Calculated properties

compound & symmetry & functional & ΔH$_{f}$ [eV per atom] \\
\hline
Ca2CdPAs & Cmc21 & PBEsol & -0.95 \\
AlGaSe3 & Cc & PET-MAD-S 1.6 (machine-learned potential) & -0.85 \\